Crystal	Symmetry	System	Theory	Result
Tl<sub>2</sub>CuMnCl<sub>6</sub>	C2/m	spins parallel	HSE06 hybrid DFT	calculated band gap 0.00 eV
PbNb<sub>6</sub>S<sub>16</sub>	Amm2	at 1 GPa	GGA-PBEsol	volume 21.7 Å³ per atom
Ti<sub>2</sub>Ru	P-3m1	-	GGA-PBEsol	transverse speed of sound in a polycrystal 2.905 km/s; elastic Debye temperature 396.5 K
Ti2FeCo2	Immm	-2% uniaxial strain along [001]	GGA-PBEsol	density of states within about 0.2 eV of the Fermi level 1.190 states/eV per atom; spin polarisation near the Fermi level -19.63 %; largest spin moment on one atom 1.386 μB; energy relative to the unstrained cell 2.266 meV/atom; uniaxial stress, positive in tension -2.819 GPa
Mn2CoSn	F-43m	at 20 GPa	r2SCAN meta-GGA	density of states within about 0.2 eV of the Fermi level 0.817 states/eV per atom; mean Fermi velocity 3.035 10⁵ m/s; spin polarisation near the Fermi level -57.63 %; largest spin moment on one atom 3.551 μB
PdAuSb<sub>2</sub>	P-3m1	at 4 GPa	GGA-PBEsol	volume 20.9 Å³ per atom
La<sub>2</sub>Al	Pnma	-	r2SCAN meta-GGA	density of states within about 0.4 eV of the Fermi level 0.910 states/eV per atom
C2H4Sb4	Cc	at 4.5 GPa	revM06	calculated smallest direct gap 2.096 eV